DFT results

r2SCAN predicts that SmPdIn (P-62m) has a mean Bader charge (Sm) of 1.50 e, a mean Bader charge (Pd) of -1.29 e and a mean Bader charge (In) of -0.21 e.